DFT results

We ran r2SCAN+rVV10 on an N atom (in C6H17HfN2O2; bonded to 2 C and Hf; one of 2 alike) of the adsorbed product of the step O-Hf(NEtMe)3* + H2O2 → O-Hf(NEtMe)2(OOH)* + HNEtMe (earlier: Hf(NEtMe)4 binds at O-H and loses NEtMe as HNEtMe) on α-cristobalite SiO2(101) slab with single (Q3) silanols at a coverage of 4.9 nm⁻² (surface concentration Γ = 0.61 nm⁻²) (remark: the product may have lower forms) and found that its shortest N–C bond length is 1.45 Å, its longest N–C bond length is 1.46 Å, its bond distance R(N–Hf) is 2.00 Å and its height relative to the topmost heavy atom of the surface before adsorption is 2.6 Å.